Computed values

trisilylamine adsorbed on W(110), with half a layer of O in threefold hollows (2×1), 0.88 intact molecules per nm²
functional: vdW-DF2
remark: at best metastable, as a reacted form is lower in r2SCAN+rVV10
shortest bond from adsorbate H to surface W: 2.13 angstrom

atomic H adsorbed on bare tetragonal W2N(001), of the β-Mo2N type, surface coverage 0.68 /nm²
functional: RPBE
remark: the surface is metastable, as it has a lower form
shortest bond from adsorbate H to surface W: 1.75 angstrom